Calculated properties

SnBr2 (tin(II) bromide) [P-3m1], sheet, 4L | HSEsol | electron affinity χ 4.25 eV
CdSnZnO3 [P2_1/m], (010) surface, 6.6 Å slab | r2SCAN meta-GGA | electron affinity χ 4.09 eV
BaGaAlTe4, (100) film, about 8 Å thick (on the ordered crystal's own axes), with S for the outermost Te | HSE06 hybrid DFT | electron affinity χ 2.90 eV
InGaAsSb [Cm], (010) surface, 8.6 Å slab | r2SCAN meta-GGA | electron affinity χ 3.83 eV
AgTlI2 [I4/mcm], (101) surface, 11.1 Å slab | r2SCAN meta-GGA | electron affinity χ 3.54 eV
perovskite YRuO3, (100) surface, 5.8 Å slab | r2SCAN meta-GGA | electron affinity χ 4.12 eV
gamma-palladium chloride, sheet, 2L | rev-vdW-DF2 | electron affinity χ 5.87 eV
Sc2S3 (scandium(III) sulfide) [Fddd], (010) surface, 10.3 Å slab | HISS | electron affinity χ 3.88 eV
Sr2ZnPAs, (100) film, thickness t ≈ 14 Å (ordered-cell indices) | PBEsol+D3(BJ) | electron affinity χ 2.64 eV
Sn2Se3Te [Pmn2_1], sheet, 1L | r2SCAN+D3(BJ)-ATM (remark: doubtful) | electron affinity χ 5.24 eV
RbK2Bi [P-6m2], (11-20) surface, 12.4 Å slab | r2SCAN+D4 | electron affinity χ 2.28 eV
Na2MgSnSe4 [I-4], (100) surface, 10.3 Å slab | HSE06 hybrid DFT | electron affinity χ 3.82 eV
IrAsTe [P2_1/c], (001) surface, 15.5 Å slab | TM | electron affinity χ 4.55 eV
MgCdHgS3 [Imm2], (010) surface, 10.3 Å slab | DFT-LDA | electron affinity χ 4.73 eV
Mg3Hg2Se5 [I-4m2], (100) surface, 6.4 Å slab | GGA-PBEsol | electron affinity χ 4.16 eV
K2CuNbSe4 [Fddd], (010) surface, 16.7 Å slab | BEEF-vdW | electron affinity χ 3.78 eV
Ba2CdZnO2S2 [P3m1], (11-20) surface, 4.1 Å film | r2SCAN meta-GGA | electron affinity χ 1.58 eV
K2HgCl4 [C2/m], (001) surface, 20.6 Å slab | r2SCAN meta-GGA | electron affinity χ 3.02 eV
AgP3O8 [C2/m], (110) surface, 12.3 Å slab | HSE06 hybrid DFT | electron affinity χ 3.19 eV
CaTlBr3 [P2_1/m], sheet, 2L | HISS+SOC | electron affinity χ 2.52 eV
MgCdS2 [Pmc2_1], (010) surface, 14.1 Å slab | r2SCAN meta-GGA | electron affinity χ 3.89 eV
In3AlN3P [P3m1], (11-20) surface, 5.3 Å slab | HSE06 hybrid DFT | electron affinity χ 4.18 eV
Cs2CdAsH [P2_1/m], (010) surface, 4.5 Å slab | HSE06 hybrid DFT | electron affinity χ 1.31 eV
K2CuCoH6 [P-3m1], (11-20) surface, 11.1 Å film | LAK | electron affinity χ 1.83 eV